First-principles data

formula	space group	method	result	experiment
sodium neptunium fluoride Na2NpF8	I4/mmm	r2SCAN shifted to the HSE06 gap	long-wavelength refractive index 1.60; high-frequency dielectric constant 2.58; optical constant n at 589 nm 1.64; optical anisotropy Δn in the long-wavelength limit 0.042; birefringence at 589 nm 0.049; reciprocal dispersive power 27	-
Bi2 Ge3 Te6	R3m	HSE06 hybrid DFT	calculated Eg (with SOC) 0.00 eV	Bi2 Ge3 Te6 (R-3m): band gap = 0.24 eV (0 K)
C8H6Br2O2	P21/c	r2SCAN+rVV10	2p-projected electron count per C site in the occupied bands 2.7; occupied C 2p band center relative to the valence band maximum -4.56 eV; 1s-projected electron count per H site in the occupied bands 0.6; occupied H 1s band center relative to the valence band maximum -5.72 eV; 2p-projected electron count per O site in the occupied bands 4.7; occupied O 2p band center relative to the valence band maximum -3.99 eV	-
Pd3In2Se2	R-3m	r2SCAN meta-GGA	shortest Pd–Se bond length 2.45 Å; shortest Pd–In bond length 2.89 Å	-